When As3 Ga5 Te3 [Cm] (temperature: 750) is calculated with r2SCAN, the highest principal lattice thermal conductivity (LTC) at 750 K from an r2SCAN phonon BTE calculation is 3.21 W/(m·K), the lattice contribution to the thermal conductivity at 750 K (directional average, single isotope per element, r2SCAN + BTE) is 3.07 W/(m·K), the 4-phonon to total scattering rate ratio for heat-carrying modes (phonon BTE, r2SCAN, 750 K) is 13.3 %, the phonon mean free path at 50% cumulative lattice thermal conductivity at 750 K (BTE, r2SCAN) is 47.5 nm, the κ_lat along the a axis at 750 K from the phonon Boltzmann equation in r2SCAN is 3.21 W/(m·K) and the lattice thermal cond. κ_latt ∥ b (T = 750 K, r2SCAN, Boltzmann eq.) is 2.75 W/(m·K). When BeZnGe2As4 [I-42m] (temperature: 750) is calculated with r²SCAN+rVV10 (remark: without scattering by electrons), the highest principal lattice thermal conductivity (LTC) at 750 K from an r2SCAN phonon BTE calculation is 11.29 W/(m·K), the lattice contribution to the thermal conductivity at 750 K (directional average, single isotope per element, r2SCAN + BTE) is 10.57 W/(m·K), the κ_lat along the a axis at 750 K from the phonon Boltzmann equation in r2SCAN is 11.29 W/(m·K), the lattice thermal cond. κ_latt ∥ b (T = 750 K, r2SCAN, Boltzmann eq.) is 11.29 W/(m·K) and the c-axis phonon thermal conductivity κph at T = 750 K (Boltzmann transport equation, r²SCAN meta-GGA) is 8.65 W/(m·K).